First-principles data

With GGA-PBEsol, we obtain for Bi substituting for Ge (next to 4 Ge, 1 Nb, 5 Si and 4 Ti) in Ti3NbGe5Si3 (space group P2) (1 in 15) a density of states N(E) averaged over approximately E_F ± 0.4 eV of 0.328 states/eV per atom.
With WC, we obtain for Ni_Pt (site 1 of 2) in Ba₆Pt₂PdAu (space group R3) (1 in 6) a density of states N(E) averaged over approximately E_F ± 0.4 eV of 0.569 states/eV per atom.
Calculations on Rh₄Ag₅ (space group I4/mmm) with GGA-PBEsol yield a density of states N(E) averaged over approximately E_F ± 0.4 eV of 1.225 states/eV per atom.
With LDA, we obtain for v_In[0] in Sc₅In₂Al (space group I4/mmm) (32-atom cell) a density of states N(E) averaged over approximately E_F ± 0.4 eV of 1.272 states/eV per atom.
Calculations on Pd₁₅SeTe₁₆ (space group P-3m1) with r2SCAN+SOC yield a density of states N(E) averaged over approximately E_F ± 0.4 eV of 0.524 states/eV per atom.
With GGA-PBEsol, we obtain for PdRh3Ni (space group Cm) a density of states N(E) averaged over approximately E_F ± 0.4 eV of 1.608 states/eV per atom and an enthalpy of mixing ΔH_mix from the I4/m end members Rh₄Ni and Pd₄Ni of 41.09 meV per atom.
With r2SCAN+rVV10, we obtain for a neutral Ge-on-Ni antisite (site 2 of 3) in Y2Ni4SnGe3 (space group P-4m2) (30-atom cell) a density of states N(E) averaged over approximately E_F ± 0.4 eV of 0.443 states/eV per atom.
Calculations on Ti₂FeIr₂PdGa₂ (space group P-4m2) with HSE06 yield a density of states N(E) averaged over approximately E_F ± 0.4 eV of 0.321 states/eV per atom.
With r²SCAN, we obtain for Hg substituting for Ga in Ca3Ag3Ga (space group P-1) (1 in 4) a density of states N(E) averaged over approximately E_F ± 0.4 eV of 0.543 states/eV per atom.
With GGA-PBEsol, we obtain for PdAuSnBi (space group P3m1) a density of states N(E) averaged over approximately E_F ± 0.4 eV of 0.455 states/eV per atom.
Calculations on BaSr3Pt8Ge2Sb6 (space group Fmm2) with GGA-PBEsol yield a density of states N(E) averaged over approximately E_F ± 0.4 eV of 0.480 states/eV per atom.
With r2SCAN+D3(BJ), we obtain for Y₆As₂PTe₃ (space group P-1) a density of states N(E) averaged over approximately E_F ± 0.4 eV of 0.335 states/eV per atom.
Calculations on Ge14Sb2Se19 (space group R3) (far pair) with LDA yield a density of states N(E) averaged over approximately E_F ± 0.4 eV of 0.408 states/eV per atom.
Calculations on Ru₅Si₃ (space group Pbam) with MVS yield a density of states N(E) averaged over approximately E_F ± 0.4 eV of 0.776 states/eV per atom.
Calculations on a neutral O interstitial in LiPdH (space group P4/mmm) (48-atom cell) with HISS yield a density of states N(E) averaged over approximately E_F ± 0.4 eV of 0.110 states/eV per atom.
Calculations on F_B in yttrium hexaboride (YB₆) (space group Pm-3m) (1 in 24) with LDA yield a density of states N(E) averaged over approximately E_F ± 0.4 eV of 0.135 states/eV per atom.
Calculations on Mn substituting for Cu in RhCu2Al4 (space group Cmmm) (1 in 8) with HSE12s yield a density of states N(E) averaged over approximately E_F ± 0.4 eV of 0.216 states/eV per atom.
With TASK, we obtain for W₂P₃ (space group C2/m) a density of states N(E) averaged over approximately E_F ± 0.4 eV of 0.300 states/eV per atom.
With r²SCAN, we obtain for AuCu₃Zn₄ (space group P4/mmm) a density of states N(E) averaged over approximately E_F ± 0.4 eV of 0.243 states/eV per atom.
Calculations on a neutral Pd-on-Sn antisite in Pd4Sn (space group Fdd2) (30-atom cell) with SG4 yield a density of states N(E) averaged over approximately E_F ± 0.4 eV of 0.864 states/eV per atom.
With HSE06, we obtain for PtPd₃Bi₈ (space group R-3) a density of states N(E) averaged over approximately E_F ± 0.4 eV of 0.362 states/eV per atom.
With LDA, we obtain for TaNiP (space group Pnma) a density of states N(E) averaged over approximately E_F ± 0.4 eV of 0.347 states/eV per atom.
With HSE06, we obtain for Ga_In in Hf₁₀In₃Sb₃ (space group P-62m) (1 in 6) a density of states N(E) averaged over approximately E_F ± 0.4 eV of 0.450 states/eV per atom.
With HSE06, we obtain for Nᵢ[0] in CaAu₆Zn₆ (space group P6/mmm) (39-atom cell) a density of states N(E) averaged over approximately E_F ± 0.4 eV of 0.268 states/eV per atom.